DFT results

HSE06-D3(BJ) on r2SCAN+rVV10 geometries run on a parallel bilayer of MoSe2 in AbA BcB stacking, sites lettered from the bottom, anions in capitals (remark: not checked against measurements) finished: electrostatic potential jump from the vacuum below to the vacuum above = -46.4 mV
HSE06-D3(BJ) on r2SCAN+rVV10 geometries run on 5-layer stack of WS2 in AbA CaC BcB CaC AbA stacking, stacking listed bottom to top, anions in uppercase (remark: not checked against measurements) finished: electrostatic potential jump from the vacuum below to the vacuum above = 0.0 mV, out-of-plane polarization P_2D (positive upward) = 0.000 pC/m